First-principles data

According to DFT-r2SCAN, Sr2Fe2O5 [Fmmm] has a shear modulus of 53 GPa and a Young's modulus of 139 GPa.